1. TaZnAl2 [#119]: SevenNet-0 (machine-learned potential) bulk modulus 136 GPa
2. TaRu3Al2 [#65]: PET-OMat-S (machine-learned potential) bulk modulus 219 GPa
3. Au3Ga2B [#25]: PBEsol bulk modulus 113 GPa
4. Ba2Ga2Al2Se3S5 [P1]: PBEsol bulk modulus 33 GPa
5. VNi5 [Cmmm]: MACE-MPA-0 (machine-learned potential) bulk modulus 214 GPa
6. Ti2Ni2Si [#71]: PET-OMat-S (machine-learned potential) bulk modulus 163 GPa
7. Cs2MgC2O6 [#166]: MACE-MPA-0 (machine-learned potential) bulk modulus 22 GPa
8. LiBaP [P4/nmm]: SevenNet-l3i5 (machine-learned potential) bulk modulus 36 GPa